Simulation summary

formula & space group & theory & remark & threshold energy for direct absorption of 1 per micrometer [eV] & theoretical absorption onset relative to the band gap [eV] & threshold energy for direct absorption of 10 per micrometer [eV] & direct optical absorption coefficient α at λ = 589 nm [per μm] & ideal solar conversion efficiency of a 0.5 micron thick PV cell without phonon-assisted absorption [%] \\
\hline
Ca(ClO2)2 & Ccce & r2SCAN+rVV10 shifted to the HSE06 gap & - & 5.01 & 0.77 & 5.70 & 0.00 & 0.0 \\
K5HBr4 & I4/mmm & r2SCAN+rVV10 shifted to the HSE06 gap & - & 4.73 & 0.44 & 5.00 & 0.00 & 0.0 \\
C$_{4}$H$_{9}$CuNO$_{3}$ & P2$_{1}$/c, #14 & r2SCAN+rVV10 shifted to the HSE06 gap & - & 4.14 & 0.02 & 4.14 & 0.00 & 0.0 \\
C$_{16}$H$_{17}$NO$_{2}$S & P2$_{1}$, #4 & r2SCAN+rVV10 shifted to the HSE06 gap & - & 4.86 & 0.05 & 5.33 & 0.00 & 0.0 \\
Li2CoF5 & C2/c & r2SCAN+U shifted to the HSE06 gap & - & 4.30 & 0.08 & 5.02 & 0.00 & 0.0 \\
NaBe$_{2}$GaF$_{8}$ & C2/m, #12 & r2SCAN shifted to the HSE06 gap & - & 8.55 & 0.46 & 9.81 & 0.00 & 0.0 \\
RbTl$_{2}$VCl$_{6}$ & R$\bar{3}$, #148 & r2SCAN+U+rVV10 shifted to the HSE06 gap & - & 3.63 & 0.82 & 4.84 & 0.00 & 1.8 \\
Rb2GeOSe2 & P-1 & r2SCAN+rVV10 shifted to the HSE06 gap & - & 3.59 & 0.30 & 4.07 & 0.00 & 0.9 \\
Rb$_{2}$PdCl$_{2}$F$_{4}$ & I4/mmm, #139 & r2SCAN shifted to the HSE06 gap & - & 3.77 & 0.91 & 3.86 & 0.00 & 1.4 \\
C$_{7}$H$_{5}$F$_{2}$NO$_{2}$ & P2$_{1}$2$_{1}$2$_{1}$, #19 & r2SCAN+rVV10 shifted to the HSE06 gap & - & 4.92 & 0.06 & 4.92 & 0.00 & 0.0 \\
vanadium(III) phosphate & Pnma, #62 & r2SCAN+U shifted to the HSE06 gap & - & 3.21 & 0.12 & 3.81 & 0.00 & 2.6 \\
C$_{5}$H$_{4}$O$_{2}$N$_{2}$ & P2$_{1}$/m, #11 & r2SCAN+rVV10 shifted to the HSE06 gap & - & 4.36 & 0.03 & 5.25 & 0.00 & 0.0 \\
Na$_{2}$ZnPd$_{2}$O$_{6}$ & C2/m, #12 & r2SCAN shifted to the HSE06 gap & - & 3.11 & 0.09 & 3.51 & 0.00 & 3.2 \\
K$_{3}$Tb(PO$_{4}$)$_{2}$ & P2$_{1}$/m, #11 & r2SCAN shifted to the HSE06 gap & 4f levels left out & 7.40 & 0.43 & 7.76 & 0.00 & 0.0 \\
NH$_{4}$ZnBP$_{2}$O$_{8}$ & P$\bar{1}$, #2 & r2SCAN shifted to the HSE06 gap & - & 7.45 & 0.49 & 8.41 & 0.00 & 0.0 \\
LiNpO$_{2}$(PO$_{4}$) & P$\bar{1}$, #2 & r2SCAN shifted to the HSE06 gap & - & 4.76 & 0.95 & 4.98 & 0.00 & 0.0 \\
Gd$_{2}$W$_{2}$O$_{9}$ & Cmcm, #63 & r2SCAN shifted to the HSE06 gap & - & 4.02 & 0.41 & 4.42 & 0.00 & 0.1 \\
CsLaMo$_{2}$O$_{8}$ & P$\bar{3}$m1, #164 & r2SCAN shifted to the HSE06 gap & - & 5.70 & 0.05 & 5.85 & 0.00 & 0.0 \\
K$_{2}$GeTe$_{3}$O$_{12}$ & R$\bar{3}$m, #166 & r2SCAN shifted to the HSE06 gap & - & 3.67 & 0.98 & 4.63 & 0.00 & 0.6 \\
SrMn$_{3}$(CO$_{3}$)$_{4}$ & R32, #155 & r2SCAN+U shifted to the HSE06 gap & - & 5.33 & 0.10 & 5.83 & 0.00 & 0.0 \\
MgH$_{2}$Se$_{2}$O$_{8}$ & P2$_{1}$/c, #14 & r2SCAN shifted to the HSE06 gap & - & 6.37 & 0.60 & 6.94 & 0.00 & 0.0 \\
C$_{14}$H$_{13}$NO$_{3}$S & P$\bar{1}$, #2 & r2SCAN+rVV10 shifted to the HSE06 gap & - & 3.77 & 0.10 & 3.77 & 0.00 & 0.3 \\
Pb3MgCl8 & R-3m & r2SCAN shifted to the HSE06 gap with spin–orbit coupling & - & 3.85 & 0.15 & 4.18 & 0.00 & 0.1 \\
Pr5O4(TeO3)2Br3 & C2/m & r2SCAN shifted to the HSE06 gap & 4f levels left out & 4.72 & 0.01 & 4.82 & 0.00 & 0.0 \\
C$_{24}$H$_{14}$N$_{2}$ & P2$_{1}$, #4 & r2SCAN+rVV10 shifted to the HSE06 gap & - & 3.06 & 0.10 & 3.07 & 0.00 & 3.7 \\
TlMn$_{2}$In$_{2}$Cl$_{7}$ & C2/m, #12 & r2SCAN+U+rVV10 shifted to the HSE06 gap & - & 4.08 & 0.10 & 4.40 & 0.00 & 0.0 \\
DySI & Pmmn, #59 & r2SCAN+rVV10 shifted to the HSE06 gap & 4f levels left out & 3.77 & 0.30 & 3.97 & 0.00 & 0.4 \\
NaCaGeO$_{3}$(OH) & P2$_{1}$, #4 & r2SCAN shifted to the HSE06 gap & - & 5.90 & 0.26 & 6.44 & 0.00 & 0.0 \\
Fr2Ga2As2O7 & Imm2 & r2SCAN shifted to the HSE06 gap & - & 4.96 & 0.14 & 5.39 & 0.00 & 0.0 \\
C$_{10}$H$_{10}$Br$_{4}$ & P2$_{1}$/c, #14 & r2SCAN+rVV10 shifted to the HSE06 gap & - & 3.94 & 0.13 & 4.08 & 0.00 & 0.0 \\
C$_{10}$H$_{9}$Cl$_{2}$NO$_{3}$ & P$\bar{1}$, #2 & r2SCAN+rVV10 shifted to the HSE06 gap & - & 3.14 & 0.04 & 3.30 & 0.00 & 3.0 \\
TlCaAsCl$_{6}$ & P312, #149 & r2SCAN+rVV10 shifted to the HSE06 gap & - & 4.05 & 0.36 & 4.14 & 0.00 & 0.0 \\